Simulation summary

Q: What does DFT (r2SCAN) give for Y$_{5}$P$_{4}$Se (Immm, #71)?
A: The bulk modulus is 90 GPa.